First-principles data

A neutral yttrium vacancy (next to 3 P and 3 S) in P3 S4 Y8 (space group No. 12) (30-site supercell, all Δμ = 0 relative to the elemental phases) was studied in BEEF-vdW (remark: doubtful: it includes the strain energy of another functional's geometry), where its E<sub>form</sub> equals 3.1 eV.
A (11-20)-oriented surface of SrMgPd<sub>2</sub> intermetallic (space group No. 166) (slab thickness = 4.5 Å) was studied in r²SCAN+rVV10, where its DOS within ~0.2 eV of E<sub>F</sub> equals 0.508 states/eV per atom.